When a surface Rh atom (bonded to 9 Rh, and to S of the adsorbate; 0.1 Å above the adsorbate-free surface's top heavy atom) beside intact adsorbed thiophene on clean (111) surface of rhodium (at a coverage of 1.01/nm²) is calculated with RPBE ΔSCF on r²SCAN+rVV10 geometries (remark: its lab check passed, but had no case like this; at best metastable, as a reacted form is lower), the Rh 3d5/2 BE (vs. E_F, one-point calibration to experiment) is 307.11 eV and the Rh 3d5/2 binding energy shift relative to the substrate peak is -0.11 eV.